Calculated properties

At the the Wannier-Mott model (on r2SCAN's masses and permittivity) level, perovskite BaSnO<sub>3</sub> (remark: by the Wannier-Mott model) shows a calculated exciton binding energy E<sub>b</sub> accounted for in the optical band gap of 0.11 eV. According to the Wannier-Mott model (on r2SCAN's masses and permittivity), Ca3N2 (R-3c) (remark: by the Wannier-Mott model) has a calculated exciton binding energy E<sub>b</sub> accounted for in the optical band gap of 0.10 eV. According to the Wannier-Mott model (on r2SCAN's masses and permittivity), LiMgAs (F-43m, No. 216) (remark: by the Wannier-Mott model) has a calculated exciton binding energy E<sub>b</sub> accounted for in the optical band gap of 0.03 eV. According to the Wannier-Mott model (on r2SCAN's masses and permittivity), SrCaSn (Pnma, No. 62) (remark: by the Wannier-Mott model) has a calculated exciton binding energy E<sub>b</sub> accounted for in the optical band gap of 0.01 eV. According to the Wannier-Mott model (on r2SCAN's masses and permittivity), wurtzite-derived Zn<sub>2</sub>PN<sub>3</sub> (remark: by the Wannier-Mott model) has a calculated exciton binding energy E<sub>b</sub> accounted for in the optical band gap of 0.14 eV. At the the Wannier-Mott model (on r2SCAN's masses and permittivity) level, CdAl<sub>4</sub>Sb<sub>4</sub>S (Cm, No. 8) (remark: by the Wannier-Mott model) shows a calculated exciton binding energy E<sub>b</sub> accounted for in the optical band gap of 0.01 eV. According to the Wannier-Mott model (on r2SCAN's masses and permittivity), MgZnSe<sub>2</sub> (P-4m2, No. 115) (remark: by the Wannier-Mott model) has a calculated exciton binding energy E<sub>b</sub> accounted for in the optical band gap of 0.06 eV. According to the Wannier-Mott model (on r2SCAN's masses and permittivity), MgZn2S3 (Cmc21) (remark: by the Wannier-Mott model) has a calculated exciton binding energy E<sub>b</sub> accounted for in the optical band gap of 0.10 eV. According to the Wannier-Mott model (on r2SCAN's masses and permittivity), YInN<sub>2</sub> (Pmma, No. 51) (remark: by the Wannier-Mott model) has a calculated exciton binding energy E<sub>b</sub> accounted for in the optical band gap of 0.04 eV. According to the Wannier-Mott model (on r2SCAN's masses and permittivity), In<sub>3</sub>GaO<sub>6</sub> (Ia-3, No. 206) (remark: by the Wannier-Mott model) has a calculated exciton binding energy E<sub>b</sub> accounted for in the optical band gap of 0.15 eV. At the the Wannier-Mott model (on r2SCAN's masses and permittivity) level, CdZn<sub>4</sub>S<sub>5</sub> (I-4, No. 82) (remark: by the Wannier-Mott model) shows a calculated exciton binding energy E<sub>b</sub> accounted for in the optical band gap of 0.06 eV. At the the Wannier-Mott model (on r2SCAN's masses and permittivity) level, pyrite-type ZnSe2 (Pa-3) (remark: by the Wannier-Mott model) shows a calculated exciton binding energy E<sub>b</sub> accounted for in the optical band gap of 0.03 eV. According to the Wannier-Mott model (on r2SCAN's masses and permittivity), CuAu-type InGaAs<sub>2</sub> (remark: by the Wannier-Mott model) has a calculated exciton binding energy E<sub>b</sub> accounted for in the optical band gap of 0.00 eV. According to the Wannier-Mott model (on r2SCAN's masses and permittivity), GaAlN<sub>2</sub> (Pmc2<sub>1</sub>, No. 26) (remark: by the Wannier-Mott model) has a calculated exciton binding energy E<sub>b</sub> accounted for in the optical band gap of 0.11 eV. At the the Wannier-Mott model (on r2SCAN's masses and permittivity) level, MgCd<sub>3</sub>S<sub>4</sub> (P-43m, No. 215) (remark: by the Wannier-Mott model) shows a calculated exciton binding energy E<sub>b</sub> accounted for in the optical band gap of 0.08 eV. At the the Wannier-Mott model (on r2SCAN's masses and permittivity) level, CdAlSbS (R3m) (remark: by the Wannier-Mott model) shows a calculated exciton binding energy E<sub>b</sub> accounted for in the optical band gap of 0.02 eV. At the the Wannier-Mott model (on r2SCAN's masses and permittivity) level, CaMg2N2 (P-3m1) (remark: by the Wannier-Mott model) shows a calculated exciton binding energy E<sub>b</sub> accounted for in the optical band gap of 0.09 eV. At the the Wannier-Mott model (on r2SCAN's masses and permittivity) level, LiGaSe<sub>2</sub> (Pna2<sub>1</sub>, No. 33) (remark: by the Wannier-Mott model) shows a calculated exciton binding energy E<sub>b</sub> accounted for in the optical band gap of 0.09 eV.